DFT results

Crystal & Symmetry & Case & Functional & Remark & Incompressibility [GPa] \\
\hline
TaRhAl5 & P4/mmm & on the lattice of ZrRhAl5 & SOGGA & - & 115 \\
copper lead sulfide (Cu$_2$PbS$_3$) & No. 9 & - & PET-OMAD-S (machine-learned potential) & - & 66 \\
BeHg3SeTe3 & Amm2 & - & r2SCAN & - & 46 \\
intermetallic Co$_8$Ni & No. 139 & - & MACE-MPA-0 (machine-learned potential) & - & 211 \\
niobium vanadium germanide (NbV$_2$Ge) & No. 40 & - & PET-MAD-S 1.6 (machine-learned potential) & - & 152 \\
intermetallic Ta$_3$Ag$_2$ & No. 139 & - & MACE-MPA-0 (machine-learned potential) & - & 120 \\
platinum copper phosphide (Pt$_5$CuP) & No. 123 & using the Pt$_5$AgP cell parameters & PET-OMat-S (machine-learned potential) & - & 166 \\
cadmium cobalt oxide (CdCoO$_2$) & No. 129 & - & SevenNet-l3i5 (machine-learned potential) & not the ground state & 147 \\
magnesium indium sulfide (MgIn$_2$S$_4$) & No. 166 & - & rev-vdW-DF2 & - & 36 \\
InYPd$_5$AsP & No. 99 & - & MACE-MPA-0 (machine-learned potential) & - & 110 \\
zinc indium tin nitride (ZnIn$_2$SnN$_4$) & No. 6 & - & PET-OMAD-S (machine-learned potential) & - & 133 \\
intermetallic Mg$_4$RuAu$_3$ & No. 123 & - & PET-OMat-S (machine-learned potential) & - & 85 \\